Calculations on NaTbIn2Cl6 in P2_1/c, monoclinic with r2SCAN+rVV10 yield a Tb–Cl nearest-neighbor distance of 2.64 Å, a Na–Cl nearest-neighbor distance of 2.73 Å and an In–Cl nearest-neighbor distance of 3.10 Å.
Calculations on NaP2TeO8 in C2/m, monoclinic with r²SCAN yield a P–O nearest-neighbor distance of 1.47 Å, a Te–O nearest-neighbor distance of 2.04 Å and a Na–O nearest-neighbor distance of 2.29 Å.
With r²SCAN, we obtain for LaNiAl9 in P6_3/mmc, hexagonal a Ni–Al nearest-neighbor distance of 2.47 Å and a La–Al nearest-neighbor distance of 3.29 Å.
Calculations on ScTiNb in P4/nmm, tetragonal with r²SCAN yield a Ti–Nb nearest-neighbor distance of 2.82 Å and a Sc–Ti nearest-neighbor distance of 3.04 Å.
With r²SCAN, we obtain for Y4Ru2CuZn in R-3m, rhombohedral an Y–Cu nearest-neighbor distance of 2.95 Å, an Y–Ru nearest-neighbor distance of 2.97 Å and an Y–Zn nearest-neighbor distance of 3.00 Å.
Calculations on Sc3Ru3GeSi2 in P-62m with r²SCAN yield a Ru–Ge nearest-neighbor distance of 2.47 Å, a Ru–Si nearest-neighbor distance of 2.60 Å and a Sc–Si nearest-neighbor distance of 2.71 Å.
With r²SCAN, we obtain for Ti2PtGa3 in P63/mmc a NN Ga–Ga separation of 2.47 Å, a Pt–Ga nearest-neighbor distance of 2.55 Å and a NN Ti–Ti separation of 2.92 Å.
Calculations on Y2CrN3 in Immm, orthorhombic with r²SCAN yield a Cr–N nearest-neighbor distance of 1.83 Å and an Y–N nearest-neighbor distance of 2.31 Å.